First-principles data

r²SCAN-L predicts that cubic ScNiCuZn in F4̄3m has a volume of 14 Å³ per atom.
PBEsol gives TiNbZn2 in P4/mmm (+2% uniaxial strain along [100]) a volume of 15 Å³ per atom.
r2SCAN gives cubic CdHg₃S₄ in P4̄3m a volume of 26 Å³ per atom.
HSE06 gives trigonal CsLiAg₂Te₂ in P3̄m1 a volume of 30 Å³ per atom.